First-principles data

rev-vdW-DF2 gives N2H4* decomposition to NH2NH* + H* over Ru(10-15) in the presence of coadsorbed ethylcyclopentadienyl (EtCp) at 1.8 nm⁻² (in-plane cell area 1.69 nm²) a d(N–H) at the transition state for the bond being cleaved of 1.52 Å, an absolute value of the transition-state imaginary frequency, frozen slab of 1083 cm-1, a transition-state net Bader charge of the adsorbate of -0.24 e and a ZPE correction to the forward barrier of -0.26 eV.
G0W0@ωB97X-D3(BJ)//ωB97X-D3(BJ) gives gaseous GaCl3(SMe2) (name: trichloro(dimethyl sulfide)gallium) a vertical ionization energy from occupied level 1 (counted from the HOMO, degenerate levels as one) of 10.8 eV.
r2SCAN+rVV10 predicts that a free-standing (100) film of 6 cation layers cut from polar orthorhombic (Pca21) Hf0.5Zr0.5O2 (polar axis c, Hf and Zr in alternate planes, with 2 NH3 taken up on each face per 26 Å² cell) (remark: not checked against measurements) has a Bader charge averaged over NH3 species bonded to 1 cation at the surface with negative bound charge of 0.01 e.
BEEF-vdW on rescaled rev-vdW-DF2 geometries predicts that Rh_Si in RhSi(011) (MnP type, Si termination, depth 4.2 Å) (b < a < c setting) (remark: the same calculation in rev-vdW-DF2 missed its lab check on pure metals) has a substitutional formation energy E_form (Rh supplied by solid rhodium, Si removed to solid silicon) of 3.16 eV.
RPBE on rescaled r2SCAN geometries predicts that P at a vacancy trap on the C sublattice of tantalum monocarbide (Fm-3m, no. 225) (P adjacent to 6 Ta, relative to the defect-free crystal and gas-phase P2, pure C as reservoir for the removed C) (remark: not checked against measurements) has a solution energy E_sol excluding zero-point energy of 1.49 eV and an energy of dissolution (r2SCAN ZPVE included) of 1.55 eV.
HSE06-D3(BJ)//r2SCAN+rVV10 predicts that the reaction Al(CH3COO)2* + F* + CH3COOH(g) → Al(CH3COO)3* + HF(g) at the added Al atom (originally bonded to 5 F) on α-AlF3(01-12) with a single AlF3 ad-unit (surface area of 1.92 nm² per cell) (remark: not checked against measurements; a state is an ion pair, not a neutral adsorbed molecule; a state may be metastable) has a ΔE_rxn for the ligand-uptake step of 0.13 eV.
HSE06 gives interstitial O2 in an amorphous In–Ga–Zn oxide with atomic ratio In:Ga:Zn = 4:1:1 (mean over sites beside voids) (remark: a learned potential made the glass; not checked against measurements; it may sooner change its charge at most sites; a lower hop is often missed; one hop doesn't show how mobile it is; the sites that gave a value needn't be typical) a lowest activation barrier ΔE‡ for single-step O2 migration (charge 0) of 1.72 eV.
PW6B95-D3(BJ)//ωB97X-D3(BJ) predicts that the gas-phase reaction Mo(N(CH3)2)4 + Si(NH2)4 → Mo(N(CH3)2)3(NH2) + Si(NH2)3(N(CH3)2) (second reactant: a molecular model of an amino group; surface modeled: silicon nitride) (remark: not checked against measurements; DFT didn't confirm the whole path) has an enthalpy of the singlet transition state for step 1 of 2 relative to the separated reactants at 298 K of 11.2 kJ/mol.